DFT results

Hf₂CoCu intermetallic (space group Fm-3m) | r2SCAN | unscreened free-electron (Drude) plasma energy: 4.41 eV | lowest plasmon energy: 15.49 eV | αs (opaque sample): 46 % | visible light transmittance of a 10 nm film: 31 % | average imaginary part of the interband relative permittivity (800–2500 nm): 30
NiAuBi₃ intermetallic (space group C2/m) | r2SCAN | unscreened free-electron (Drude) plasma energy: 4.32 eV | minimum Drude plasma frequency over polarization directions: 3.32 eV | lowest plasmon energy: 13.60 eV | negative of the ratio of the real to the imaginary part of the permittivity at 633 nm: 0.14 | αs (opaque sample): 36 % | visible light transmittance of a 10 nm film: 16 %
Pd₈SnBi₂ intermetallic (space group C2/m) | r2SCAN | unscreened free-electron (Drude) plasma energy: 4.65 eV | minimum Drude plasma frequency over polarization directions: 3.98 eV | negative of the ratio of the real to the imaginary part of the permittivity at 633 nm: 0.37 | αs (opaque sample): 36 % | visible light transmittance of a 10 nm film: 25 % | width of the hyperbolic frequency range: 0.00 eV
Rh₄Ir₅ intermetallic (space group I4/mmm) | r2SCAN | unscreened free-electron (Drude) plasma energy: 7.70 eV | minimum Drude plasma frequency over polarization directions: 7.55 eV | negative of the ratio of the real to the imaginary part of the permittivity at 633 nm: 0.76 | αs (opaque sample): 18 % | visible light transmittance of a 10 nm film: 8 % | width of the hyperbolic frequency range: 0.00 eV